pyrite-type RuSe2 | HSE06 with spin–orbit coupling | 900 K intrinsic carrier concentration 1.2e+17 cm^-3
SnCu2BaS4 (C2, No. 5) | r2SCAN with spin–orbit coupling (remark: The undoped crystal's own electrons and holes change the coefficient by 10 μV/K or more up to 10¹⁸ per cm³ at 900 K, and the second set's often at heavier doping and lower temperature too. Those values hang on the gap, and on giving electrons and holes the same relaxation time. r2SCAN usually makes a gap too narrow. HSE06 gives these bands a gap of 2.13 eV) | 900 K intrinsic carrier concentration 8e+16 cm^-3
AlGeS (R-3m) | HSE06 with spin–orbit coupling | 600 K intrinsic carrier concentration 4e+16 cm^-3 | 900 K intrinsic carrier concentration 8.9e+17 cm^-3
AuAgF6 (R-3, No. 148) | HSE06 with spin–orbit coupling | 900 K intrinsic carrier concentration 1.6e+17 cm^-3
ordered PtTe0.5Se1.5 (C2/m, No. 12) | HSE06 with spin–orbit coupling | 300 K intrinsic carrier concentration 1.2e+17 cm^-3 | 600 K intrinsic carrier concentration 5.8e+18 cm^-3 | 900 K intrinsic carrier concentration 2.7e+19 cm^-3
BaCuSi2P3 (P21/m) | HSE06 with spin–orbit coupling | 600 K intrinsic carrier concentration 7.3e+14 cm^-3 | 900 K intrinsic carrier concentration 5.4e+16 cm^-3
Ag2SiTe3 (Cmc21, No. 36) | HSE06 with spin–orbit coupling | 600 K intrinsic carrier concentration 7.4e+14 cm^-3 | 900 K intrinsic carrier concentration 8.8e+16 cm^-3
InCuGeSe4 (I-4, No. 82) | HSE06 with spin–orbit coupling | 900 K intrinsic carrier concentration 1.3e+15 cm^-3
DyLiGe (P-62m, No. 189) | DFT-HSE06 | 300 K intrinsic carrier concentration 3.2e+19 cm^-3 | 600 K intrinsic carrier concentration 5.9e+19 cm^-3 | 900 K intrinsic carrier concentration 1e+20 cm^-3
IrSbS4 (C2/m, No. 12) | r2SCAN with spin–orbit coupling (remark: The undoped crystal's own electrons and holes change the coefficient by 10 μV/K or more up to 10¹⁸ per cm³ at 900 K, and the second set's often at heavier doping and lower temperature too. Those values hang on the gap, and on giving electrons and holes the same relaxation time. r2SCAN usually makes a gap too narrow. HSE06 gives these bands a gap of 1.78 eV) | 600 K intrinsic carrier concentration 2.6e+15 cm^-3 | 900 K intrinsic carrier concentration 3e+17 cm^-3
ordered ZnSiAs1.5P0.5 (C2, No. 5) | r2SCAN with spin–orbit coupling | 900 K intrinsic carrier concentration 1.3e+16 cm^-3
wurtzite BP | HSE06 with spin–orbit coupling | 900 K intrinsic carrier concentration 1.2e+15 cm^-3
TiSe5 (Cmcm) | HSE06 with spin–orbit coupling | 300 K intrinsic carrier concentration 5.9e+17 cm^-3 | 600 K intrinsic carrier concentration 7e+18 cm^-3 | 900 K intrinsic carrier concentration 2.2e+19 cm^-3
Ta4Ir5Sb5 (I-4) | HSE06 with spin–orbit coupling | 900 K intrinsic carrier concentration 2.1e+16 cm^-3
CuGa3P2Se2 (P-4m2) | r2SCAN with spin–orbit coupling (remark: The undoped crystal's own electrons and holes change the coefficient by 10 μV/K or more up to 10¹⁹ per cm³ at 900 K, and the second set's often at heavier doping and lower temperature too. Those values hang on the gap, and on giving electrons and holes the same relaxation time. r2SCAN usually makes a gap too narrow. HSE06 gives these bands a gap of 1.53 eV) | 600 K intrinsic carrier concentration 1.1e+16 cm^-3 | 900 K intrinsic carrier concentration 4.4e+17 cm^-3
In2SiS3 (P-1, No. 2) | r2SCAN with spin–orbit coupling | 900 K intrinsic carrier concentration 1.6e+16 cm^-3
InSiTe (R-3m) | r2SCAN with spin–orbit coupling (remark: The undoped crystal's own electrons and holes change the coefficient by 10 μV/K or more up to 10¹⁸ per cm³ at 600 K and up to 10¹⁹ at 900 K, and the second set's often at heavier doping and lower temperature too. Those values, of which some even have their sign reversed, hang on the gap, and on giving electrons and holes the same relaxation time. r2SCAN usually makes a gap too narrow. HSE06 gives these bands a gap of 0.78 eV) | 300 K intrinsic carrier concentration 3.3e+14 cm^-3 | 600 K intrinsic carrier concentration 1.7e+17 cm^-3 | 900 K intrinsic carrier concentration 2.1e+18 cm^-3
SrAu2GeSe4 (I222) | HSE06 with spin–orbit coupling | 600 K intrinsic carrier concentration 6.1e+14 cm^-3 | 900 K intrinsic carrier concentration 4.5e+16 cm^-3
Sr2Sb2O2Se3 (C2/m) | HSE06 with spin–orbit coupling | 600 K intrinsic carrier concentration 7.7e+14 cm^-3 | 900 K intrinsic carrier concentration 6.3e+16 cm^-3
B2 RuZr (Pm-3m, No. 221) | HSE06 with spin–orbit coupling | 300 K intrinsic carrier concentration 2.6e+21 cm^-3 | 600 K intrinsic carrier concentration 2.6e+21 cm^-3 | 900 K intrinsic carrier concentration 2.6e+21 cm^-3
tetragonal TlInSe2 (I4/mcm) | HSE06 with spin–orbit coupling | 600 K intrinsic carrier concentration 4.7e+15 cm^-3 | 900 K intrinsic carrier concentration 1.6e+17 cm^-3
Sc7CoCl12 (R-3, No. 148) | r2SCAN with spin–orbit coupling (remark: The undoped crystal's own electrons and holes change the coefficient by 10 μV/K or more up to 10¹⁹ per cm³ at 300 K, up to 10²¹ at 600 K and up to 10²¹ at 900 K, and the second set's often at heavier doping and lower temperature too. Those values hang on the gap, and on giving electrons and holes the same relaxation time. r2SCAN usually makes a gap too narrow. HSE06 gives these bands a gap of 0.65 eV) | 300 K intrinsic carrier concentration 1.3e+19 cm^-3 | 600 K intrinsic carrier concentration 2.5e+20 cm^-3 | 900 K intrinsic carrier concentration 7.4e+20 cm^-3
AuCoS2 (P63/mmc, No. 194) | r2SCAN with spin–orbit coupling (remark: The undoped crystal's own electrons and holes change the coefficient by 10 μV/K or more up to 10¹⁹ per cm³ at 600 K and up to 10²⁰ at 900 K, and the second set's often at heavier doping and lower temperature too. Those values, of which some even have their sign reversed, hang on the gap, and on giving electrons and holes the same relaxation time. r2SCAN usually makes a gap too narrow. HSE06 gives these bands a gap of 1.17 eV) | 300 K intrinsic carrier concentration 8.4e+15 cm^-3 | 600 K intrinsic carrier concentration 2.1e+18 cm^-3 | 900 K intrinsic carrier concentration 1.8e+19 cm^-3
CdAg2SiSe2S2 (C2, No. 5) | r2SCAN with spin–orbit coupling (remark: The undoped crystal's own electrons and holes change the coefficient by 10 μV/K or more up to 10¹⁸ per cm³ at 900 K, and the second set's often at heavier doping and lower temperature too. Those values hang on the gap, and on giving electrons and holes the same relaxation time. r2SCAN usually makes a gap too narrow. HSE06 gives these bands a gap of 1.70 eV) | 600 K intrinsic carrier concentration 9.7e+14 cm^-3 | 900 K intrinsic carrier concentration 6.6e+16 cm^-3